| Compound | Symmetry | measured | Method | Calculated VBM–CBM gap [eV] |
|---|---|---|---|---|
| ordered Mg0.25Zn0.75Se0.9375S0.0625 | Cm | - | r2SCANh | 2.81 |
| Nb2HgPb3O9 | Cm | - | DD-r2SCANH with spin-orbit coupling | 3.23 |
| Sc8CN3 | R-3m | - | DFT (r2SCAN) | 0.00 |
| wurtzite AlN | P63mc | band gap 6.1 eV | hybrid DFT (HSE06) | 5.62 |
| TaHf3N4 | Pm-3m | - | DFT (r2SCAN) | 0.00 |
| PtSi64 | R-3m | - | hybrid DFT (HSE06) | 0.84 |
| Pd5KAs3 | Cmcm | - | DFT (r2SCAN) | 0.00 |
| Bi2AsS2 | P-1 | - | rev-vdW-DF2 | 0.50 |
| Y7Sc24MoO48 | R-3 | - | hybrid DFT (HSE06) | 2.96 |
| Mn2Na3SbO6 | C2/m | - | hybrid DFT (HSE06) | 2.69 |
| Co2Te3O8 | C2/c | - | DFT (PBEsol) | 0.39 |
| ZnCu2SiSe2S2 | P1 | - | an optimally tuned hybrid with spin-orbit coupling | 2.58 |